Task: estimate the r2SCAN+rVV10 result for RaBaSiSeS3 (Pnma).
Answer: density 4.76 g/cm³, energy above competing phases 7 meV/atom and cohesive energy 4.80 eV/atom

Q: What does r2SCAN+U+rVV10 give for InVCl3 (Imma)?
A: The density is 3.78 g/cm³ and the energy above competing phases is 38 meV/atom.

Q: What does r2SCAN+rVV10 give for claudetite (arsenic trioxide)?
A: The density is 4.29 g/cm³, the energy above competing phases is -126 meV/atom and the cohesive energy is 4.23 eV/atom.
In experiments on it, the density is 4020 kg/m³ (monoclinic (claudetite II)) and the cohesive energy is 4.1007 eV per atom (claudetite, 0 K).

Task: estimate the PBE result for MnFe2P (I-4).
Answer: density 7.26 g/cm³, energy above competing phases 62 meV/atom, cohesive energy 4.66 eV/atom and states at Fermi level 0.95 per eV per atom

Task: estimate the r2SCAN+U result for NiPdPt2O6 (Cmmm).
Answer: density 9.75 g/cm³ and energy above competing phases -23 meV/atom

Q: What does r2SCAN+rVV10 give for Ba4Sb2S9 (I-4)?
A: The density is 3.67 g/cm³, the energy above competing phases is 143 meV/atom and the cohesive energy is 4.18 eV/atom.

Task: estimate the r2SCAN result for MoSi2-type OsAl2.
Answer: density 9.79 g/cm³, energy above competing phases -98 meV/atom and cohesive energy 5.73 eV/atom

Q: What does r2SCAN give for LaPt4Cd (Cmmm)?
A: The density is 14.64 g/cm³, the energy above competing phases is 87 meV/atom, the cohesive energy is 5.43 eV/atom and the states at Fermi level is 0.45 per eV per atom.

Q: What does r2SCAN give for LiAl(CN2)2 (C2/m)?
A: The density is 2.42 g/cm³, the energy above competing phases is 34 meV/atom and the cohesive energy is 5.56 eV/atom.

Q: What does r2SCAN+rVV10 give for BaMgTe2 (Pnma)?
A: The density is 4.77 g/cm³, the energy above competing phases is 29 meV/atom and the cohesive energy is 3.81 eV/atom.

Q: What does r2SCAN+U give for Ni3SiO5 (P-31m)?
A: The density is 4.42 g/cm³.

Task: estimate the r2SCAN+D4 result for copper(II) iodide (C2/m).
Answer: density 5.13 g/cm³ and energy above competing phases 108 meV/atom